CrLi4O5 (space group C2/c) by r²SCAN (on a learned potential's structures, which DFT didn't relax again where its forces were small, with any size correction from that potential's own relaxations) → migration barrier for interstitial H along the easiest path 0.682 eV
zircon VGdO4 by r²SCAN+U (on a learned potential's structures, which DFT didn't relax again where its forces were small, with any size correction from that potential's own relaxations) → migration barrier for interstitial H along the easiest path 0.36 eV
BaSr4O5 (space group C2/m) by r²SCAN (on a learned potential's structures, which DFT didn't relax again where its forces were small, with any size correction from that potential's own relaxations) (remark: here with no correction for the supercell's size) → migration barrier for interstitial H along the easiest path 0.561 eV
scheelite-type SrMoO4 (space group I41/a) by r²SCAN (on a learned potential's structures, which DFT didn't relax again where its forces were small, with any size correction from that potential's own relaxations) → migration barrier for interstitial H along the easiest path 0.363 eV
ZrGe2O6 (space group P4_2/mnm), ion: H, by: interstitial, directions: 1 by r²SCAN (on a learned potential's structures, which DFT didn't relax again where its forces were small, with any size correction from that potential's own relaxations) → migration barrier for interstitial H along the easiest path 0.877 eV
Al4GeO8 (space group C2/m) by r²SCAN (on a learned potential's structures, which DFT didn't relax again where its forces were small, with any size correction from that potential's own relaxations) → migration barrier for interstitial H along the easiest path 0.857 eV
AlGaZnO4 (space group Imma) by r²SCAN (on a learned potential's structures, which DFT didn't relax again where its forces were small, with any size correction from that potential's own relaxations) → migration barrier for interstitial H along the easiest path 0.51 eV
calcite-type FeBO3 (space group R-3c) by r²SCAN+U (on a learned potential's structures, which DFT didn't relax again where its forces were small, with any size correction from that potential's own relaxations) → migration barrier for interstitial H along the easiest path 0.748 eV
CaFe2O4-type Gd2BaO4 by r²SCAN (on a learned potential's structures, which DFT didn't relax again where its forces were small, with any size correction from that potential's own relaxations) → migration barrier for interstitial H along the easiest path 0.416 eV
W2SmLiO8 (space group P-1) by r²SCAN (on a learned potential's structures, which DFT didn't relax again where its forces were small, with any size correction from that potential's own relaxations) → migration barrier for interstitial H along the easiest path 0.623 eV
wolframite-type ScTaO4 (space group P2/c) by r²SCAN (on a learned potential's structures, which DFT didn't relax again where its forces were small, with any size correction from that potential's own relaxations) → migration barrier for interstitial H along the easiest path 0.786 eV
InY3O6 (space group R-3) by r²SCAN (on a learned potential's structures, which DFT didn't relax again where its forces were small, with any size correction from that potential's own relaxations) → migration barrier for interstitial H along the easiest path 0.697 eV
Tb2BaO4 (space group Pnma) by r²SCAN (on a learned potential's structures, which DFT didn't relax again where its forces were small, with any size correction from that potential's own relaxations) → migration barrier for interstitial H along the easiest path 0.43 eV
wakefieldite (VYO4) by r²SCAN (on a learned potential's structures, which DFT didn't relax again where its forces were small, with any size correction from that potential's own relaxations) → migration barrier for interstitial H along the easiest path 0.369 eV
TiGa2O5 (space group Pnnm), ion: H, by: interstitial, directions: 1 by r²SCAN (on a learned potential's structures, which DFT didn't relax again where its forces were small, with any size correction from that potential's own relaxations) → migration barrier for interstitial H along the easiest path 1.016 eV
MgTb2BaO5 (space group Pnma), ion: H, by: interstitial, directions: 1 by r²SCAN (on a learned potential's structures, which DFT didn't relax again where its forces were small, with any size correction from that potential's own relaxations) → migration barrier for interstitial H along the easiest path 0.313 eV
m-NbLaO4 by r²SCAN+U (on a learned potential's structures, which DFT didn't relax again where its forces were small, with any size correction from that potential's own relaxations) → migration barrier for interstitial H along the easiest path 0.553 eV
TiGeO4 (space group Cmmm) by r²SCAN (on a learned potential's structures, which DFT didn't relax again where its forces were small, with any size correction from that potential's own relaxations) → migration barrier for interstitial H along the easiest path 0.748 eV
spinel Fe2ZnO4, ion: H, by: interstitial, directions: 1 by r²SCAN+U (on a learned potential's structures, which DFT didn't relax again where its forces were small, with any size correction from that potential's own relaxations) → migration barrier for interstitial H along the easiest path 0.331 eV
ZnLa2O4 (space group Pnma) by r²SCAN (on a learned potential's structures, which DFT didn't relax again where its forces were small, with any size correction from that potential's own relaxations) → migration barrier for interstitial H along the easiest path 0.373 eV